compound, system, method, remark, result
"MeSH adsorbed on Si(100)-(2×1), with one OH and one H on each dimer, and every OH on the same side of the row", "coverage 0.85 per nm², intact", HSE06-D3//r2SCAN+rVV10, not checked against measurements, "adsorption energy, negative when adsorption is favourable -0.54 eV"
SiBr3Cl* → SiBr2Cl* + Br* on Si-terminated TiSi(210) (b < c < a), -, rev-vdW-DF2, not checked against measurements, ΔEr (each adsorbed species calculated separately) -1.97 eV
reduced-density amorphous InGaZnO4 (ρ = 4.75 g cm⁻³), defects: none, r2SCAN ΔSCF, such values missed their lab check; a learned potential made the glass, "change in the mean binding-energy difference O 1s less Ga 2p (relative to crystalline β-Ga2O3, mean over 8 quenched samples) -0.25 eV; change in the mean binding-energy difference O 1s less Ga 2p (relative to crystalline β-Ga2O3, lowest of 8 quenched samples) -0.34 eV; change in the mean binding-energy difference O 1s less Ga 2p (relative to crystalline β-Ga2O3, highest of 8 quenched samples) -0.14 eV; 1σ scatter of the shift in mean BE(O 1s) − mean BE(Ga 2p) over 8 quenched structures 0.07 eV; change in the mean binding-energy difference O 1s less In 3d (relative to crystalline In2O3, mean over 8 quenched samples) 0.11 eV; change in the mean binding-energy difference O 1s less In 3d (relative to crystalline In2O3, lowest of 8 quenched samples) 0.04 eV"
"Ru(0001), with a full layer of H in fcc hollows", "surface Ru atom (bonded to 2 H and 9 Ru; level with the adsorbate-free surface's top heavy atom; one of 3 alike) beside reacted ZrCp(NMe2)3 (turned into C11H24N3Zr (with H from the slab, with no bond to the surface)), coverage 0.99 per nm²", r2SCAN+rVV10, other products may be lower, smallest bonded Ru–H distance 1.87 Å; longest Ru-H bond distance 1.88 Å; shortest Ru–Ru bond 2.59 Å; d_max(Ru–Ru) 2.72 Å